Calculated properties

α-cristobalite SiO₂(101) with 4.9 Q³ silanols/nm², Si atom (in C3H9O5Si; bonded to 3 O, and to O of the surface) of the adsorbed product of the step O-SiMe(OMe)2* + O3 → O-Si(OMe)2(OOOMe)* (earlier: SiMe(OMe)3 binds at O-H and loses OMe as MeOH), adsorbed at an areal density of 0.61/nm² | r2SCAN on r2SCAN+rVV10 geometries (remark: the product may have lower forms) | Bader charge on Si in the ground state: 3.20 e | Si Bader charge (core-hole state, incl. hole charge): 3.42 e | number of electrons gained by the adsorbate on core-hole formation from Bader analysis, which overestimates the charge transfer: 0.22
clean (0001) surface of hexagonal La₂O₃, Si atom (in C3H9Si; bonded to 3 C, and to O of the surface) of reacted SiMe3Cl (split into C3H9Si (on O) and Cl (on La)), adsorbed at an areal density of 0.83/nm² | r2SCAN on r2SCAN+rVV10 geometries (remark: other products may be lower) | Bader charge on Si in the ground state: 2.90 e
Si(100)-(2×1) with the dangling bond of every dimer atom saturated by one H, surface Si atom (bonded to H and 2 Si; level with the adsorbate-free surface's top heavy atom) beside adsorbed atomic Cl, adsorbed at an areal density of 0.85/nm² | r2SCAN on r2SCAN+rVV10 geometries (remark: a bond of the surface opens) | Bader charge on Si in the ground state: 0.57 e | Si Bader charge (core-hole state, incl. hole charge): -0.48 e | ground-state spin moment on the silicon atom: 0.26 μ_B | site-resolved Si spin moment after core-hole creation: 0.23 μ_B
m-hafnium(IV) oxide, interstitial Cu atom neighboring a substitutional Si impurity at the Hf site, charge -1, atom: Si with 3 O at 1.68 to 1.73 Å and 1 Cu at 2.16 Å, part of the defect | r2SCAN | ground-state Bader charge of Si: 2.12 e
4H-carborundum [P6₃mc], substitutional Be impurity at the C site, 4H, q = +2, C site (4 × Si at 1.89 Å) | r2SCAN | q_Bader(Si) for one atom 3.0 Å from the defect center: 2.74 e | q_Bader(C) for one atom 3.1 Å from the defect center: -2.68 e | average Bader charge of 2 C atoms 3.2 Å from the defect center: -2.70 e | q_Bader(C) for one atom 3.3 Å from the defect center: -2.72 e | q_Bader(C) for one atom 3.7 Å from the defect center: -2.64 e